DFT results

Within HSE06 hybrid DFT, a Zn dopant on a Si site in glassy Hf₂Si₂N₂O₅ (arithmetic mean over sites) (remark: this method missed its lab check in oxides; a learned potential made the glass; only 3 of 6 sites gave a value) is found to have a vertical level above valence band (charge -2 to -1) of 0.67 eV and a vertical level below conduction band (charge -2 to -1) of 3.73 eV.
glassy titanium niobium aluminum lanthanum oxide (Ti₀.₅₈Nb₀.₁₉Al₀.₁₄La₀.₀₉O₁.₉₈) was studied in r2SCAN+rVV10 (remark: a learned potential made the glass), where its harmonic heat capacity (500 K) equals 0.697 J/(g K) and its harmonic heat capacity (600 K) equals 0.724 J/(g K).
glassy Se-As-Sb (35 at.% As and 14 at.% Sb, balance Se) was studied in r2SCAN+D3 (remark: a learned potential made the glass), where its calculated gap without tail states equals 1.584 eV.
Within r2SCAN+rVV10, glassy silicon phosphorus boron oxide (Si₀.₇₃P₀.₁₆B₀.₁₁O₂.₀₂₅) (remark: a learned potential made the glass) is found to have a density of 2.25 g/cm³.